DFT results

Calculations on the reaction O-Pd(acac)* + HCOOH → O-Pd(O2CH)* + Hacac (co-reactant's ligand exchange; following O-H* + Pd(acac)2 → O-Pd(acac)* + Hacac; the grafted Pd is bonded to one O and one OH of the surface) on α-cristobalite SiO2(101) with 4.9 single silanols per nm² (1.63 nm² cell) with r2SCAN+rVV10 (remark: not checked against measurements) yield an adsorption energy before reaction (negative if bound) of -0.94 eV, a reaction energy (from the separated reactants to the separated products, at the best site found) of 0.91 eV and a reaction energy (from the separated reactants to the adsorbed products, before desorption) of 0.39 eV.